Compound & Symmetry & Theory & Remark & Energy of mixing ΔE_mix (reference states: BeTe and BeSe, both in space group F-43m) [meV per atom] \\
\hline
Be4Te3Se & P-43m & PW91 & doubtful: it includes the strain energy of another functional's geometry & 26.96 \\